First-principles data

[r²SCAN] SiVZr [P4/nmm]: average self-force constant of Zr = 196 N/m, average self-force constant of V = 195 N/m, average self-force constant of Si = 194 N/m
[r²SCAN] SrCaZnP2 [Cmc21]: average self-force constant of Sr = 73 N/m, average self-force constant of Ca = 99 N/m, average self-force constant of Zn = 81 N/m, average self-force constant of P = 110 N/m
[r2SCAN+U] BaCo₂O₅Y [P1]: average self-force constant of Ba = 100 N/m, average self-force constant of Y = 168 N/m, average self-force constant of Co = 238 N/m, average self-force constant of O = 150 N/m
[r²SCAN] Ca₆S₅Se [C2/m]: average self-force constant of Ca = 87 N/m, average self-force constant of Se = 100 N/m, average self-force constant of S = 90 N/m